Calculated properties

As substituting for P in H3Sn2PCO3Cl2 in P-1 (1 in 4) was studied in optB88-vdW (remark: doubtful: it includes the strain energy of another functional's geometry), where its substitution energy equals 3.52 eV.
the MnCoCaGe2 (100) surface in No. 119 (5.9 Å film) was studied in HSEsol, where its computed band gap equals 0.00 eV.
Within vdW-DF2, a neutral missing germanium atom (site 1 of 2) in ordered Sn0.1Ge0.3Si0.6 in No. 119 (30-atom cell, from the pure elements) (remark: doubtful: it includes the strain energy of another functional's geometry) is found to have a formation energy of 2.62 eV.
the AgCs2Cl7 (010) surface in No. 139 (7.6 Å film) was studied in DFT-PBEsol, where its electron affinity equals 5.84 eV.
Within DFT (r2SCAN), AlGaTiO5 in Cmc21 is found to have a hole mass (harmonic mean over directions) of 1.205 m_e and an energy of mixing from Al2TiO5 and Ga2TiO5 in the Cmcm structure of 4.721 meV/atom.
the Al3Ir (010) surface in No. 63 (9.5 Å film) was studied in DFT (LDA), where its work function equals 4.42 eV.
A neutral missing nitrogen atom (site 1 of 2) in Zr2Y3N4 in No. 164 (36-atom cell) was studied in r2SCAN-L, where its density of states within about 0.4 eV of the Fermi level equals 0.447 states/eV per atom.
A sodium-for-zirconium substitution in MAX-phase InZr2N (1 in 16) was studied in PET-OMAD-S (machine-learned potential), where its substitution energy equals 2.25 eV.